Simulation summary

crystal & symmetry & case & functional & result \\
\hline
SrCuSn$_3$ & I4mm & - & OFR2 & density of states within about 0.2 eV of the Fermi energy 0.277 states/eV per atom \\
In$_2$AsN & P4/mmm & at 8 GPa & r2SCAN+SOC & density of states within about 0.2 eV of the Fermi energy 0.356 states/eV per atom; average Fermi velocity 5.369 10⁵ m/s \\